hybrid DFT (HSE06) gives an iron substitutional on silicon in quartz (silica) (No. 154) (charge -1, spin 5/2, about C2 symmetry, nucleus: O with 1 Si at 1.58 Å and 1 Fe at 1.83 Å, 1.83 Å from the atom with the most spin, mean of 2 alike) a net p spin on the atom (in its PAW sphere) of 0.122 electrons.